Simulation summary

Compound; System; Theory; Remark; Result
amorphous InGaZnO4; reaction Zn-O + HBr → Zn-Br + H-O of one molecule with one Zn-O bond, at one 1.92 Å bond picked for a low transition state, with the attacked Zn bonded to 4 O, and the leaving O to 2 Ga and 1 Zn at angles of 122° and 123° to the bond, in the product; r²SCAN+rVV10; "a learned potential made the glass; other bonds change too; the molecule falls apart with no barrier; the attacked bond doesn't fully break"; "Zn–O distance (attacked atom to leaving atom) 2.26 Å; distance between the attacked Zn and the Br of the molecule 2.39 Å; distance of the transferred hydrogen atom from the molecule's bromine atom 2.95 Å; interatomic distance between the departing O and the migrating H 1.06 Å"
a-Zn2SiO4; reaction Zn-O + NH3 → Zn-NH2 + H-O of one molecule with one Zn-O bond, one representative 2.07 Å bond, the attacked zinc having 4 O neighbours and the leaving O having 1 Si and 3 Zn neighbours at 98°, 113° and 121° from the bond, at the transition state; r²SCAN+rVV10; "a learned potential made the glass; other bonds change too"; "Zn–O distance (attacked atom to leaving atom) 3.52 Å; distance between the attacked Zn and the N of the molecule 2.48 Å; distance of the transferred hydrogen atom from the molecule's nitrogen atom 1.56 Å; interatomic distance between the departing O and the migrating H 1.06 Å"